Simulation summary

| Compound | Symmetry | System | Method | Remark | Result |
|---|---|---|---|---|---|
| Zn4S2SeTe | P3m1 | neutral Zn-on-Te antisite (site 1 of 2), 48-atom cell, from the pure elements | AM05 | doubtful: it includes the strain energy of another functional's geometry | E_form 2.7 eV |
| Sr₂PtZn | P2₁/m, monoclinic | (010) slab, 4.4 Å film | BEEF-vdW | - | calculated E_gap 0.0 eV |
| Ba₃Ti₂InO₉ | P3̄m1, trigonal | neutral B in an interstitial position, 30-atom cell | BLYP | - | near-Fermi-level density of states (DOS, window half-width ≈ 0.4 eV) 0.085 states/eV per atom |
| CoCu₈ | I4/mmm, tetragonal | - | r2SCAN | - | ΔHf 0.1 eV per atom |